## LiCe2I6 (space group P-1)
r²SCAN+rVV10 results
absolute value of the spin moment μS at the Ce site (SOC included): 1.29 μ_B
net spin magnetisation including spin-orbit coupling: 2.98 μB per formula unit

## MgV2Ga4 (space group #139)
DFT (r2SCAN) results
remark: metallic, and in good metals electrons carry most of the heat
Wiedemann–Franz electronic thermal conductivity at 300 K: 27 W/(m·K)
bulk modulus divided by modulus of rigidity: 1.63
longitudinal wave speed cL: 5.48 km/s
shear-wave speed cs: 3.18 km/s
vm: 3.53 km/s
θ_Debye: 419 K
amorphous limit of the lattice thermal conductivity: 1.0 W/(m·K)